With DFT-HSE06, we obtain for monoclinic Hg2Se3Te2Zn3(010) surface (#8) (t_film = 6.3 Å) an IP of 5.83 eV.
With PBEsol+SOC, we obtain for the neutral hydrogen vacancy (site 1 of 3) in monoclinic H3ILiN (#4) (periodic cell with 24 atoms) a total spin moment per cell of 0.993 Bohr magnetons and a largest single-atom μ_orb (magnitude) of 0.010 Bohr magnetons.
Calculations on tetragonal lanthanum cobalt telluride La4CoTe2(100) surface (#139) (t_film = 12.1 Å) with r2SCAN+rVV10 yield a density of states within about 0.2 eV of the Fermi energy of 1.001 states/eV per atom.
Calculations on NbS2H (R3m) with HSE06+D3 yield a calculated bandgap of 2.47 eV.
Calculations on monoclinic lanthanum gallium oxide La3GaO (#12) with DFT-PBEsol yield a density of states within about 0.2 eV of the Fermi energy of 0.893 states/eV per atom, a G_Hill of 18.08 GPa, a Young's modulus E in the Hill approximation of 46.12 GPa, a Hill-averaged Poisson ratio of 0.276, a polycrystalline longitudinal sound velocity of 3.098 km/s and a polycrystalline transverse sound velocity of 1.724 km/s.
Calculations on RbCl3 (R-3m) with DFT-r2SCAN yield a formation enthalpy of -1.16 eV per atom.
With BEEF-vdW, we obtain for monoclinic cadmium tin bismuth antimonide Cd2Sn2Bi3Sb (#5) (remark: doubtful: it includes the strain energy of another functional's geometry) an alloy formation enthalpy from the I-42d parent compounds CdSnBi2 and CdSnSb2 of 0.198 meV per atom.
Calculations on a (10-10) slab of hexagonal BaSr2Au6 intermetallic (#191) (t_film = 7.1 Å) with PET-OMat-S (machine-learned potential) yield a surface energy σ of 0.61 J/m².
Calculations on a neutral O vacancy (site 1 of 4) in SnGeSi2O8 (P2) (24-atom cell) with DFT-HSE06 yield an average outward movement of the atoms coordinating the defect site of -0.051 angstrom and a maximum host-atom displacement of 0.363 angstrom.
With HISS, we obtain for In2CuGa (P4/mmm) a calculated bandgap of 0.00 eV.
Calculations on a bismuth substitutional on sulfur in chalcopyrite AgAlS2 (1 in every 16 substituted) with DFT-HSE06 yield a calculated electronic gap between occupied and empty levels of 0.918 eV, a total spin moment per cell of 1 Bohr magnetons and a largest on-site spin moment of 0.267 Bohr magnetons.
Calculations on Re substituting for Pd (site 2 of 2) in TiAl3-type Pd3In (I4/mmm) (1 in 24) with DFT-HSE06 yield a density of states within about 0.4 eV of the Fermi energy of 0.385 states/eV per atom.
Calculations on the neutral arsenic vacancy (site 2 of 2) in monoclinic AsNbPTa (#7) (32-atom supercell, referenced to the pure elements) with DFT-r2SCAN yield a defect formation enthalpy ΔHf of 3.97 eV.
With GAM, we obtain for monoclinic scandium hafnium titanium nitride Sc3HfTiN4 (#12) (remark: doubtful: it includes the strain energy of another functional's geometry) a formation enthalpy of -1.04 eV per atom.
With DFT-HSE06, we obtain for orthorhombic RuInPb intermetallic (#74) a cell volume per atom of 22.2 Å^3/atom.
Calculations on Rh6CuAl5 (C2/m) with DFT-r2SCAN yield a density of states within about 0.4 eV of the Fermi energy of 0.268 states/eV per atom.
With HSE06+D3(BJ), we obtain for an arsenic substitutional on tellurium (site 1 of 2) in monoclinic S4Te2W3 (#8) (1 in every 6 substituted) (remark: doubtful: it includes the strain energy of another functional's geometry) an energy of substitution of 0.69 eV.
With MACE-MPA-0 (machine-learned potential), we obtain for TaWN2 (Pc) a cell volume per atom of 10.5 Å^3/atom.
Calculations on normal spinel Mg2O4Sn (#227) with DFT-PBEsol yield a polycrystalline longitudinal sound velocity of 7.036 km/s, a polycrystalline transverse sound velocity of 3.703 km/s and a Debye temperature from elastic constants of 549.7 K. Measurements on Mg2O4Sn (Fd-3m) find a longitudinal speed of sound of 6.83 km/s (spinel, polycrystal) and a transverse speed of sound of 3.91 km/s (spinel, polycrystal).
Calculations on an oxygen substitutional on nitrogen (site 3 of 4) in rhombohedral hafnium titanium nitride Hf3Ti5N8 (#166) (4.17% O substitution) with DFT-PBEsol yield a density of states within about 0.4 eV of the Fermi energy of 0.375 states/eV per atom.
Calculations on the neutral gold vacancy in cubic titanium gold hydride Ti3AuH3 (#223) (periodic cell with 28 atoms) with DFT-PBEsol yield a density of states within about 0.4 eV of the Fermi energy of 0.707 states/eV per atom.
With HSE06+D3, we obtain for monoclinic Bi2SbScTe6 (#6) an average interlayer spacing of 10.41 angstrom.
With TM, we obtain for BaAuGe2 (Cmcm) a density of states within about 0.2 eV of the Fermi energy of 0.433 states/eV per atom.
With PBEsol+DMFT, we obtain for rhombohedral As2BaNi2O8 (#148) a largest local d moment surviving at long times in the paramagnet of 1.871 Bohr magnetons and a max. d-shell μ_inst of 1.906 Bohr magnetons.